Calculated properties

Sc2Si2B (Immm) | r2SCAN meta-GGA | volume 14.9 Å³ per atom
Te6BrCl2 (Cm) | HSE06+D3 | volume 30.2 Å³ per atom
TiCrIr2B2 (P-62m) | r2SCAN meta-GGA | volume 11.3 Å³ per atom
Na6CuPt2O6 (Immm) | r2SCAN meta-GGA | volume 13.4 Å³ per atom
FrFeSn2O6 (P-1) | r2SCAN+U | volume 18.7 Å³ per atom
ScTaOs2 (P4/mmm) | r2SCAN meta-GGA | volume 16.2 Å³ per atom
K3Cr2O4F4 (C2) | r2SCAN+U | volume 18.2 Å³ per atom
LaLuSeS2 (Pnma) | DFT (PBE) | volume 24.8 Å³ per atom
K2CoCl6 (Fm-3m) | r2SCAN+U | volume 24.9 Å³ per atom
LiFeF4 (Pbcn) | r2SCAN+U | volume 10.3 Å³ per atom
MgNiO2 (P4/mmm) | r2SCAN meta-GGA | volume 9.1 Å³ per atom
LiFeO2 (P-4m2) | DFT (PBE) | volume 11.0 Å³ per atom
Cs2MnI6 (Fm-3m) | DFT (PBE) | volume 44.6 Å³ per atom
Ti2OsIr5B (P4/nmm) | DFT (PBE) | volume 13.9 Å³ per atom
Be3Ti3N5 (R3m) | r2SCAN meta-GGA | volume 8.3 Å³ per atom
CdFe2F6 (C2/m) | r2SCAN+U | volume 13.2 Å³ per atom